Computed values

zinc-blende GaAs [F-43m], Be on Ga's site next to S on As's site, charge 0, atom: As with 1 Be at 2.30 Å and 3 Ga at 2.44 to 2.46 Å, 2.3 Å from the defect by HSE06 ΔSCF on r2SCAN geometries (remark: such values missed their lab check; one k-point can split like atoms by about 0.3 eV) → core-level As 3d binding-energy shift (relative to the perfect crystal) -0.22 eV